{"compound": "ZrO2 (Pca2₁) doped with Ce at 6.25% of the cation sublattice", "system": "Zr30Ce2O64 SQS (one configuration), (111) film strained biaxially by +2%, collective polarization reversal, anions crossing the cation planes, Pbcm-mediated", "method": "r2SCAN meta-GGA", "remark": "not checked against measurements", "switching barrier [meV per formula unit]": 158.1, "energy of the reversed state relative to the start, with the dopants left in place [meV per formula unit]": -5.6, "spontaneous polarization (half the charge switched along c) [μC/cm²]": 74.4}
{"compound": "Al0.67Sc0.33N (wurtzite), Ga content 16.7% of cation sites", "system": "(0001) film, biaxial strain ε = -2%, one Al24Sc16Ga8N48 quasirandom cell, lowest-lying unconstrained +P to −P path found, 48 f.u.", "method": "r²SCAN+rVV10", "remark": "not checked against measurements", "switching barrier [meV per formula unit]": 77.5}
{"compound": "wurtzite AlN co-doped with Mg (8.33% of cation sites) and Si (8.33% of cation sites)", "system": "stress-free, one Al40Mg4Si4N48 SQS, most favourable unconstrained ferroelectric reversal path identified in a cell of 48 f.u.", "method": "r²SCAN+rVV10", "remark": "not checked against measurements", "switching barrier [meV per formula unit]": 86.3}
{"compound": "wurtzite AlN with In on 16.7% of the cation sites, with the dopants filling adjacent basal planes in turn", "system": "stress-free, Al40In8N48 cell, lowest unconstrained path found for polarization reversal in 48 formula units", "method": "r2SCAN meta-GGA", "remark": "not checked against measurements", "switching barrier [meV per formula unit]": 95.1}
{"compound": "Sc-doped polar orthorhombic (Pca2_1) HfO2 with Sc on 6.25% of cation sites, compensating vacancies on 1.56% and uncompensated vacancies on 1.56% of the O sites", "system": "zero stress, one Hf30Sc2O62 SQS supercell, coherent switching path through the t-phase", "method": "r²SCAN+rVV10", "remark": "not checked against measurements", "switching barrier [meV per formula unit]": 71.1, "energy of the reversed state relative to the start, with the dopants left in place [meV per formula unit]": 14.9, "spontaneous polarization (half the charge switched along c) [μC/cm²]": 50.4}
{"compound": "wurtzite GaN with Gd on 25% of the cation sites", "system": "stress-free, one quasi-random Ga36Gd12N48 cell, uniform polarization reversal through the layered hexagonal structure", "method": "DFT-LDA", "remark": "not checked against measurements", "switching barrier [meV per formula unit]": 318.3, "energy of the reversed state relative to the start, with the dopants left in place [meV per formula unit]": 9.8}
{"compound": "HfO2 (polar orthorhombic Pca2₁) doped with Mg on 3.12% of the cation sublattice and charge-balanced by vacancies on 1.56% of O sites", "system": "Hf31MgO63 SQS (one configuration), (001) film strained biaxially by 0%, collective polarization reversal, anions crossing the cation planes, Pbcm-mediated", "method": "r2SCAN meta-GGA", "remark": "not checked against measurements", "switching barrier [meV per formula unit]": 173.7, "energy of the reversed state relative to the start, with the dopants left in place [meV per formula unit]": 0.0, "spontaneous polarization (half the charge switched along c) [μC/cm²]": 68.0}
{"compound": "polar orthorhombic Hf0.5Zr0.5O2 whose cation sites are 12.5% Al and 6.25% Ge, with 3.12% of the O sites vacant to compensate", "system": "stress-free boundary conditions, one quasirandom Hf13Zr13Al4Ge2O62 simulation cell, whole-cell polarization switching that swaps polar and spacer layers", "method": "GGA-PBEsol", "remark": "not checked against measurements; the polar phase is strongly distorted; another path to the same state is lower", "switching barrier [meV per formula unit]": 21.1}
{"compound": "polar orthorhombic HfO2 whose cation sites are 3.12% La and 3.12% Sc, with 1.56% of the O sites vacant to compensate", "system": "unstressed, one Hf30LaScO63 SQS, uniform polarization inversion, SA-type oxygen displacement across the cation planes, Pbcm structure on the path", "method": "r²SCAN+rVV10", "remark": "not checked against measurements", "switching barrier [meV per formula unit]": 156.4, "energy of the reversed state relative to the start, with the dopants left in place [meV per formula unit]": -2.2, "spontaneous polarization (half the charge switched along c) [μC/cm²]": 66.3}
{"compound": "wurtzite Al0.75Sc0.25N with Ga on 8.33% of the cation sites", "system": "(0001) film at -1% biaxial strain, one quasi-random Al32Sc12Ga4N48 cell, uniform polarization reversal through the layered hexagonal structure", "method": "HSE06 on r²SCAN+rVV10 geometries", "remark": "not checked against measurements", "switching barrier [meV per formula unit]": 379.7}
{"compound": "ZrO2 (Pca2₁) doped with Ti at 6.25% of the cation sublattice", "system": "Zr30Ti2O64 SQS (one configuration), (111) film strained biaxially by +1%, collective polarization reversal, o-t-o path", "method": "DFT-LDA", "remark": "not checked against measurements", "switching barrier [meV per formula unit]": 37.2, "energy of the reversed state relative to the start, with the dopants left in place [meV per formula unit]": 4.4, "spontaneous polarization (half the charge switched along c) [μC/cm²]": 53.8}
{"compound": "HfO2 (polar orthorhombic Pca2₁) doped with Ba on 3.12% of the cation sublattice and charge-balanced by vacancies on 1.56% of O sites", "system": "Hf31BaO63 SQS (one configuration), (001) film strained biaxially by +2%, collective polarization reversal, anions crossing the cation planes, Pbcm-mediated", "method": "r²SCAN+rVV10", "remark": "not checked against measurements", "switching barrier [meV per formula unit]": 164.4, "energy of the reversed state relative to the start, with the dopants left in place [meV per formula unit]": 0.0, "spontaneous polarization (half the charge switched along c) [μC/cm²]": 68.5}
{"compound": "wurtzite AlN co-doped with Zn (16.7% of cation sites) and Zr (16.7% of cation sites)", "system": "no applied stress, one quasirandom Al32Zn8Zr8N48 supercell, single-domain homogeneous reversal by way of the h-BN-type structure", "method": "HSE06 on r²SCAN+rVV10 geometries", "remark": "not checked against measurements", "switching barrier [meV per formula unit]": 163.3}
{"compound": "wurtzite Al0.67Sc0.33N co-doped with Mg (2.08% of cation sites) and Hf (2.08% of cation sites)", "system": "stress-free, one Al30Sc16HfMgN48 SQS, most favourable unconstrained ferroelectric reversal path identified in a cell of 48 f.u.", "method": "HSE06 on r²SCAN+rVV10 geometries", "remark": "not checked against measurements", "switching barrier [meV per formula unit]": 60.6}
{"compound": "polar orthorhombic Hf0.5Zr0.5O2 whose cation sites are 6.25% La and 6.25% Sc, with 3.12% of the O sites vacant to compensate", "system": "stress-free, one Hf14Zr14La2Sc2O62 SQS, most favourable unconstrained ferroelectric reversal path identified in a cell of 32 f.u.", "method": "r²SCAN+rVV10", "remark": "not checked against measurements; the polar phase is strongly distorted", "switching barrier [meV per formula unit]": 83.6}
{"compound": "polar Pca2₁ orthorhombic HfO2", "system": "-1% biaxially strained (111) film, homogeneous polarization reversal, O ions traversing the metal planes, Pbcm path", "method": "HSE06 on r²SCAN+rVV10 geometries", "remark": "not checked against measurements", "switching barrier [meV per formula unit]": 191.1}
{"compound": "HfO2 (polar orthorhombic Pca2₁) doped with Ca on 3.12% of the cation sublattice and charge-balanced by vacancies on 1.56% of O sites", "system": "(001) thin film, in-plane biaxial strain +2%, one Hf31CaO63 quasirandom supercell, homogeneous ferroelectric switching along the polar/spacer layer-exchange path", "method": "HSE06 on r²SCAN+rVV10 geometries", "remark": "not checked against measurements; the path passes a structure below both polar states; may be too low, as this method's own top may lie elsewhere", "switching barrier [meV per formula unit]": 12.1}
{"compound": "GaN (wurtzite), Sc content 25% of cation sites", "system": "(0001) film, biaxial strain ε = -1%, one Ga36Sc12N48 quasirandom cell, lowest-lying unconstrained +P to −P path found, 48 f.u.", "method": "DFT-LDA", "remark": "not checked against measurements", "switching barrier [meV per formula unit]": 101.3}
{"compound": "wurtzite GaN co-doped with Zn (12.5% of cation sites) and Si (12.5% of cation sites)", "system": "no applied stress, one quasirandom Ga36Zn6Si6N48 supercell, single-domain homogeneous reversal by way of the h-BN-type structure", "method": "r2SCAN meta-GGA", "remark": "not checked against measurements", "switching barrier [meV per formula unit]": 471.0, "energy of the reversed state relative to the start, with the dopants left in place [meV per formula unit]": 1.1, "spontaneous polarization (half the charge switched along c) [μC/cm²]": 135.7}
{"compound": "AlN (wurtzite), La content 33.3% of cation sites", "system": "Al32La16N48 SQS (one configuration), (0001) film strained biaxially by -2%, homogeneous +P to -P or reverse switching through the layered hexagonal structure", "method": "HSE06 on r²SCAN+rVV10 geometries", "remark": "not checked against measurements; the saddle didn't fully converge", "switching barrier [meV per formula unit]": 299.9}
{"compound": "polar orthorhombic (Pca21) Hf0.5Zr0.5O2", "system": "(111) film at +2% biaxial strain, one quasi-random Hf16Zr16O64 cell, uniform polarization reversal with oxygen crossing the cation planes, through Pbcm", "method": "r²SCAN+rVV10", "remark": "not checked against measurements", "switching barrier [meV per formula unit]": 165.7, "spontaneous polarization (half the charge switched along c) [μC/cm²]": 70.8, "spontaneous polarization (normal to the film) [μC/cm²]": 40.4}
{"compound": "GaN (wurtzite), Gd content 8.33% of cation sites", "system": "Ga44Gd4N48 SQS (one configuration), (0001) film strained biaxially by -1%, homogeneous +P to -P or reverse switching through the layered hexagonal structure", "method": "HSE06 on r²SCAN+rVV10 geometries", "remark": "not checked against measurements", "switching barrier [meV per formula unit]": 551.2}
{"compound": "polar orthorhombic ZrO2 whose cation sites are 3.12% La and 3.12% Ga, with 1.56% of the O sites vacant to compensate", "system": "unstressed, one Zr30LaGaO63 SQS, uniform polarization inversion, SA-type oxygen displacement across the cation planes, Pbcm structure on the path", "method": "r²SCAN+rVV10", "remark": "not checked against measurements", "switching barrier [meV per formula unit]": 120.0, "energy of the reversed state relative to the start, with the dopants left in place [meV per formula unit]": -1.1, "spontaneous polarization (half the charge switched along c) [μC/cm²]": 66.1}
{"compound": "Y-doped polar orthorhombic (Pca2_1) HfO2 with Y on 6.25% of cation sites, compensating vacancies on 1.56% and uncompensated vacancies on 1.56% of the O sites", "system": "unstressed, one Hf30Y2O62 SQS, uniform polarization inversion, SA-type oxygen displacement across the cation planes, Pbcm structure on the path", "method": "r²SCAN+rVV10", "remark": "not checked against measurements", "switching barrier [meV per formula unit]": 163.4, "energy of the reversed state relative to the start, with the dopants left in place [meV per formula unit]": 12.3, "spontaneous polarization (half the charge switched along c) [μC/cm²]": 67.3}